{"formula": "Be4SO3", "sg": "Amm2", "xc": "PBEsol", "remark": "without LO-TO splitting", "highest optical phonon frequency at Γ [cm⁻¹]": 901}
{"formula": "AlAgMg2Se4", "sg": "I-42m", "case": "+1.6% biaxial strain in the (001) plane", "xc": "HSE06", "calculated E_g [eV]": 2.8}